First-principles data

Compound  Symmetry  System  Method  Result
monoclinic MgVF6  C2/m  under biaxial strain of +2% in the (100) plane, other dimensions fixed  DFT-r2SCAN  mean distance to the closest neighbouring atom 1.827 Å; shortest F–neighbor distance in the first coordination shell 1.757 Å; maximum distance from F to its first-shell neighbors 1.986 Å
LaPtAu2  C2/c  +2.4% uniaxial strain along [100], other dimensions held  DFT-r2SCAN  mean distance to the closest neighbouring atom 2.831 Å; shortest Pt–neighbor distance in the first coordination shell 2.763 Å; maximum distance from Pt to its first-shell neighbors 3.190 Å
In3Al2N2As3  R3m  +2.4% biaxial strain in the (0001) plane, other dimensions held  DFT-r2SCAN  mean distance to the closest neighbouring atom 2.280 Å; shortest In–neighbor distance in the first coordination shell 2.164 Å; maximum distance from In to its first-shell neighbors 2.623 Å
tetragonal TlAlPo2  I4/mcm  under biaxial strain of +4.5% in the (001) plane, other dimensions fixed  DFT-HSE06  mean distance to the closest neighbouring atom 2.938 Å; shortest Tl–neighbor distance in the first coordination shell 3.496 Å; maximum distance from Tl to its first-shell neighbors 3.855 Å